Q: What does DFT (LDA) give for a freestanding sheet of WMo₃Se₄Te₄ (remark: doubtful)?
A: The electron affinity is 4.4 eV.

Task: estimate the DFT (LDA) result for a substitutional In impurity at the Si site in thortveitite (scandium disilicate) (C2/m, #12) (1 out of 8).
Answer: net spin moment of the cell 1 μB and largest spin moment on one atom 0.147 μB